Calculated properties

PbBPO5 [P3121], +2.4% biaxial strain in the (10-10) plane by B3PW91 → photon energy at which the absorption coefficient reaches 10 μm⁻¹ 6.594 eV, reflectivity at 589 nm 7.970 %, refractive index at a wavelength of 589 nm 1.787, extinction coefficient at 589 nm 0.000, refractive index at a wavelength of 193 nm 2.299, extinction coefficient at 193 nm 0.079